Computed values

- amorphous InGaZnO4 with a low mass density of 5.24 g cm⁻³, O atom (bonded to 1 In, 1 Ga and 1 Zn; 2.60 Å from the defect) at interstitial H (charge -1; as H on metal; nearest metals Zn at 1.8 Å, In at 1.9 Å, Zn at 2.7 Å, Ga at 2.7 Å and In at 2.8 Å): r²SCAN (remark: not checked against measurements; a learned potential made the glass; usually not the lowest form at this charge; includes a lasting rearrangement of the glass; without the cell's charged background, about 0.2 eV higher per unit of positive charge; with the core hole its sign may differ) initial-state O 1s binding-energy shift (relative to its element's mean in the defect-free film) 0.06 eV, initial-state O 1s binding-energy shift (relative to the same atom without the defect) 0.02 eV
- In-Ga-Zn oxide (amorphous, 2:1:2 metal atomic ratio), O atom (neighbours Zn at 1.90 Å (which has 4 O), In at 2.13 Å (6 O), In at 2.15 Å (5 O); 3.86 Å from the defect) at an O vacancy holding one H (charge -1; as H on metal; the missing O was bonded to 3 In and 1 Ga; nearest metals Ga at 1.6 Å, In at 2.2 Å, In at 2.4 Å, In at 2.5 Å and Ga at 3.4 Å): r²SCAN (remark: not checked against measurements; a learned potential made the glass; it may ionize in a larger cell; metals trap two of the electrons, and in HSE06 such forms are almost never as stable as charge +1; includes a lasting rearrangement of the glass; without the cell's charged background, about 0.2 eV higher per unit of positive charge; with the core hole its sign may differ) initial-state O 1s binding-energy shift (relative to its element's mean in the defect-free film) -0.55 eV, initial-state O 1s binding-energy shift (relative to the same atom without the defect) -0.92 eV
- amorphous In-Ga-Zn oxide (In:Ga:Zn = 1:1:2), O atom (bonded to 1 In, 1 Ga and 2 Zn; to 1 In, 1 Ga and 1 Zn without the defect; 3.98 Å from the defect) at interstitial H (charge -1; as a hydroxyl; nearest metals Zn at 2.3 Å, Zn at 2.4 Å, In at 2.5 Å, Zn at 2.8 Å and Zn at 3.1 Å): r²SCAN (remark: not checked against measurements; a learned potential made the glass; metals trap two of the electrons, and in HSE06 such forms are almost never as stable as charge +1; without the cell's charged background, about 0.2 eV higher per unit of positive charge; with the core hole its sign may differ) initial-state O 1s binding-energy shift (relative to its element's mean in the defect-free film) 0.30 eV, initial-state O 1s binding-energy shift (relative to the same atom without the defect) 0.17 eV
- In-Ga-Zn oxide (amorphous, 1:3:2 metal atomic ratio), O atom (bonded to 2 Ga and 1 Zn; 3.08 Å from the defect) at interstitial H (charge -1; as H on metal; nearest metals Ga at 1.6 Å, Ga at 2.4 Å, Zn at 2.4 Å, Ga at 2.8 Å and Zn at 2.9 Å): r²SCAN (remark: not checked against measurements; a learned potential made the glass; usually not the lowest form at this charge; includes a lasting rearrangement of the glass; without the cell's charged background, about 0.2 eV higher per unit of positive charge; with the core hole its sign may differ) initial-state O 1s binding-energy shift (relative to its element's mean in the defect-free film) 0.04 eV, initial-state O 1s binding-energy shift (relative to the same atom without the defect) -0.53 eV
- amorphous In-Zn oxide (In:Zn = 1:2), O atom (of a hydroxyl; neighbours Zn at 1.94 Å (which has 4 O), In at 2.33 Å (4 O), In at 2.47 Å (7 O); H at 0.976 Å; 0.98 Å from the defect) at interstitial H (charge -1; as a hydroxyl; nearest metals Zn at 2.4 Å, Zn at 2.5 Å, In at 2.6 Å, In at 2.6 Å and In at 2.8 Å): r²SCAN (remark: not checked against measurements; a learned potential made the glass; it may ionize in a larger cell; metals trap two of the electrons, and in HSE06 such forms are almost never as stable as charge +1; includes a lasting rearrangement of the glass; without the cell's charged background, about 0.2 eV higher per unit of positive charge; with the core hole its sign may differ) initial-state O 1s binding-energy shift (relative to its element's mean in the defect-free film) 0.00 eV, initial-state O 1s binding-energy shift (relative to the same atom without the defect) -0.03 eV
- amorphous In-Ga oxide (In:Ga = 3:1), O atom (bonded to 3 In; to 4 In without the defect; 2.81 Å from the defect) at an O vacancy (charge +2; the missing O was bonded to 3 In; nearest metals In at 2.2 Å, In at 2.3 Å, In at 2.3 Å, In at 3.6 Å and In at 3.6 Å): r²SCAN (remark: not checked against measurements; a learned potential made the glass; without the cell's charged background, about 0.2 eV higher per unit of positive charge; with the core hole its sign may differ) initial-state O 1s binding-energy shift (relative to its element's mean in the defect-free film) 0.22 eV, initial-state O 1s binding-energy shift (relative to the same atom without the defect) 0.10 eV
- In-Ga-Zn oxide (amorphous, 1:2:1 metal atomic ratio), O atom (bonded to 1 In and 2 Ga; 3.32 Å from the defect) at an O vacancy (charge 0; the missing O was bonded to 3 In and 1 Ga; nearest metals In at 1.3 Å, Ga at 2.0 Å, In at 2.4 Å, In at 2.5 Å and Zn at 3.1 Å): r²SCAN (remark: not checked against measurements; a learned potential made the glass; with the core hole its sign may differ) initial-state O 1s binding-energy shift (relative to its element's mean in the defect-free film) 0.28 eV, initial-state O 1s binding-energy shift (relative to the same atom without the defect) -0.18 eV
- In-Ga-Zn oxide (amorphous, 2:1:1 metal atomic ratio), O atom (bonded to 3 In and 1 Zn; 3.78 Å from the defect) at interstitial H (charge +1; as a hydroxyl; nearest metals Ga at 2.4 Å, In at 2.5 Å, Zn at 2.6 Å, In at 2.6 Å and Zn at 3.0 Å): r²SCAN (remark: not checked against measurements; a learned potential made the glass; without the cell's charged background, about 0.2 eV higher per unit of positive charge; with the core hole its sign may differ) initial-state O 1s binding-energy shift (relative to its element's mean in the defect-free film) 0.00 eV, initial-state O 1s binding-energy shift (relative to the same atom without the defect) -0.24 eV
- amorphous In-Ga oxide (In:Ga = 1:1), O atom (bonded to 1 In and 2 Ga; to 2 In and 2 Ga without the defect; 3.51 Å from the defect) at interstitial H (charge -1; as H on metal; nearest metals Ga at 1.7 Å, Ga at 2.2 Å, In at 2.3 Å, In at 2.9 Å and Ga at 3.1 Å): r²SCAN (remark: not checked against measurements; a learned potential made the glass; usually not the lowest form at this charge; includes a lasting rearrangement of the glass; without the cell's charged background, about 0.2 eV higher per unit of positive charge; with the core hole its sign may differ) initial-state O 1s binding-energy shift (relative to its element's mean in the defect-free film) -0.22 eV, initial-state O 1s binding-energy shift (relative to the same atom without the defect) -0.15 eV
- In-Ga-Zn oxide (amorphous, 5:1:6 metal atomic ratio), O atom (bonded to 2 In, 1 Ga and 1 Zn; 3.20 Å from the defect) at interstitial H (charge -1; as a hydroxyl; nearest metals Zn at 2.3 Å, Zn at 2.4 Å, In at 2.7 Å, In at 2.7 Å and In at 3.1 Å): r²SCAN (remark: not checked against measurements; a learned potential made the glass; metals trap two of the electrons, and in HSE06 such forms are almost never as stable as charge +1; includes a lasting rearrangement of the glass; without the cell's charged background, about 0.2 eV higher per unit of positive charge; with the core hole its sign may differ) initial-state O 1s binding-energy shift (relative to its element's mean in the defect-free film) 0.30 eV, initial-state O 1s binding-energy shift (relative to the same atom without the defect) -0.10 eV
- amorphous In-Ga-Zn oxide (In:Ga:Zn = 4:1:1), O atom (bonded to 2 In and 1 Ga; 3.33 Å from the defect) at an O vacancy (charge +2; the missing O was bonded to 3 In and 1 Ga; nearest metals Ga at 2.1 Å, In at 2.5 Å, In at 2.5 Å, In at 2.6 Å and Zn at 2.8 Å): r²SCAN (remark: not checked against measurements; a learned potential made the glass; without the cell's charged background, about 0.2 eV higher per unit of positive charge; with the core hole its sign may differ) initial-state O 1s binding-energy shift (relative to its element's mean in the defect-free film) 0.33 eV, initial-state O 1s binding-energy shift (relative to the same atom without the defect) 0.10 eV